Calculated properties

According to r2SCAN+rVV10, one Ir atom on unsupported monolayer 1H-MoS2 with a 21.8° tilt boundary of pentagon-heptagon pairs, S-S bonded (at the transition state for passing through) (remark: the spin state depends on the k-mesh; the path didn't fully converge) has a Hirshfeld-partitioned spin magnetization on Ir of 0.12 μ_B and a total spin moment of the cell of 3 μ_B.

According to r2SCAN+rVV10, single Ir atom on freestanding pristine monolayer TiS2 in the 1T phase (at its deepest site) (remark: the spin state depends on the k-mesh) has a Hirshfeld-partitioned spin magnetization on Ir of 0.00 μ_B and a total spin moment of the cell of 0.07 μ_B.

At the r2SCAN+rVV10 level, single Ir atom on freestanding graphene with a divacancy reconstructed into three pentagons and three heptagons (at the transition state for passing through) (remark: the spin state depends on the k-mesh) shows a Hirshfeld-partitioned spin magnetization on Ir of 0.07 μ_B and a total spin moment of the cell of 0.96 μ_B.

According to r2SCAN+rVV10, isolated Ir atom on defective free-standing ML 1T-ZrS2 (one V_S, upper S sublayer) (where it lands from below) (remark: the spin state depends on the k-mesh) has a Hirshfeld-partitioned spin magnetization on Ir of 0.00 μ_B and a total spin moment of the cell of 1 μ_B.

According to r2SCAN+rVV10, one Ir atom on free-standing monolayer 1T-HfSe2 with one Se vacancy in the upper face (where it lands from above) (remark: the spin state depends on the k-mesh) has a Hirshfeld-partitioned spin magnetization on Ir of 0.02 μ_B and a total spin moment of the cell of 1 μ_B.